diffusive transport of chlorine along the Σ3[1-10](112) symmetric tilt GB in tungsten (bcc) | DFT-r2SCAN (remark: this method missed its lab check) | vacancy-mediated migration barrier of substitutional Cl on W sites along [11-1], as an Cl–vacancy pair: 2.79 eV